Computed values

crystal & space group & theory & result \\
\hline
Pd$_3$CoLa$_6$ & P2$_1$/c & DFT-r2SCAN & number of 4d electrons per palladium atom in filled states 9.2; mean energy of the filled palladium 4d states measured from the Fermi level -3.54 eV \\
V$_4$TiMnO$_{12}$ & C2 & r2SCAN+U & number of 2p electrons per oxygen atom in filled states 4.8; VBM-referenced center of mass of the occupied O 2p partial DOS -3.87 eV \\
YAgGe2S6 & C2/c & DFT-r2SCAN & number of 3p electrons per sulfur atom in filled states 4.6; VBM-referenced center of mass of the occupied S 3p partial DOS -2.61 eV \\
Pt$_4$V & I4/m & DFT-r2SCAN & number of 3d electrons per vanadium atom in filled states 3.8; mean energy of the filled vanadium 3d states measured from the Fermi level -2.14 eV; number of 5d electrons per platinum atom in filled states 8.9; mean energy of the filled platinum 5d states measured from the Fermi level -3.65 eV \\
SbP$_2$O$_7$ & P2$_1$/c & DFT-r2SCAN & number of 2p electrons per oxygen atom in filled states 5.0; VBM-referenced center of mass of the occupied O 2p partial DOS -3.81 eV \\
LaAgSb2 & P4/nmm & r2SCAN+rVV10 & number of 5s electrons per antimony atom in filled states 1.6; mean energy of the filled antimony 5s states measured from the Fermi level -9.13 eV; number of 5p electrons per antimony atom in filled states 3.6; mean energy of the filled antimony 5p states measured from the Fermi level -2.44 eV \\
C$_{26}$H$_{26}$Cd$_2$N$_4$O$_{10}$ & P$\bar{1}$ & r2SCAN+rVV10 & number of 2p electrons per nitrogen atom in filled states 3.5; VBM-referenced center of mass of the occupied N 2p partial DOS -4.68 eV; number of 1s electrons per hydrogen atom in filled states 0.6; VBM-referenced center of mass of the occupied H 1s partial DOS -5.75 eV; number of 4d electrons per cadmium atom in filled states 10; VBM-referenced center of mass of the occupied Cd 4d partial DOS -6.18 eV \\
Mg$_6$Ca$_7$Si$_{14}$ & P6/mmm & DFT-r2SCAN & number of 3p electrons per silicon atom in filled states 3.7; mean energy of the filled silicon 3p states measured from the Fermi level -2.82 eV \\